Calculated properties

- Ta in place of one Si atom in the top plane of the Si-terminated hexagonal MoSi2(10-11) surface: rev-vdW-DF2 height h of Ta above the top atoms of the bare surface 0.01 angstrom, displacement Δr of Ta from its nominal lattice site 0.07 angstrom, d_min(Ta–Si) 2.63 angstrom, d_min(Ta–Mo) 2.64 angstrom, QTAIM charge of Ta 0.70 e, maximum displacement of the host atoms 0.23 angstrom